Calculated properties

monoclinic PtSeTe (space group #11), neutral Pt vacancy, 24-site supercell by DFT (LDA) -> density of states within about 0.4 eV of the Fermi level 0.381 states/eV per atom
cubic Ca3Ir4Ge4 (space group #217) by optB86b-vdW -> density of states within about 0.4 eV of the Fermi level 0.421 states/eV per atom